Simulation summary

Crystal; Symmetry; Theory; Result
C2H9N5O7; P-1, #2; r²SCAN+rVV10; "dNN(H–O) 1.00 Å; dNN(H–N) 1.02 Å; dNN(C–H) 1.09 Å; dNN(O–N) 1.24 Å; dNN(C–N) 1.28 Å"
Ca-Au-Sn compound Ca2Au15Sn2; R-3m, #166; DFT (r2SCAN); mean imaginary part of the interband dielectric function from 800 to 2500 nm 43
Ba-Mg-Pd-Zn compound BaMgPdZn; R3m, #160; DFT (r2SCAN); K0 41 GPa
Ca-La-Ir compound Ca3LaIr; C2/m, #12; DFT (r2SCAN); "principal EFG component Vzz at the La site 12.2 ×10²¹ V/m²; EFG asymmetry parameter η at the La site 0.52; modulus of the lanthanum nuclear quadrupole coupling e²Qq/h 60.5 MHz; highest ν_NQR(La) 12.6 MHz"
Sc-Pd-Au compound ScPd2Au8; C2/m, #12; DFT (r2SCAN); heat of formation -0.31 eV per atom
cesium europium magnesium telluride CsEuMgTe3; Cmcm, #63; r²SCAN+rVV10; magnetic moment 0.00 μB per atom
potassium indium iodide K3In2I5; C2/m, #12; r²SCAN+rVV10; "hull distance 31 meV per atom; cohesive energy (E_coh) 2.73 eV per atom; density ρ 3.85 g/cm^3; formation enthalpy with spin-orbit coupling -1.178 eV per atom"
Rb3HClF; P21/m, #11; r²SCAN+SOC; "valence-band spin splitting Δv 0.00 meV; valence-band spin-splitting coefficient α 0.00 eV Å; SOC-induced conduction-band spin splitting 0.00 meV; SOC-induced spin-splitting parameter α (conduction band) 0.00 eV Å"